{"formula": "amorphous InGaZnO4 of low density (5.24 g/cm³)", "case": "In atom (bonded to 5 O; 2.89 Å from the defect) at an O vacancy holding two H (charge +2; as one H on metal and a hydroxyl; the missing O was bonded to 2 Ga and 1 Zn; nearest metals Ga at 1.9 Å, Ga at 1.9 Å, Zn at 2.6 Å, In at 3.6 Å and Ga at 3.8 Å)", "xc": "r2SCAN", "remark": "not checked against measurements; a learned potential made the glass; without the cell's charged background, about 0.2 eV higher per unit of positive charge; with the core hole its sign may differ", "initial-state In 1s core-level shift (CLS) from the mean In binding energy in the defect-free film [eV]": 0.37, "initial-state contribution to the In 1s binding energy shift, referenced to the same atom with no defect present [eV]": 0.48}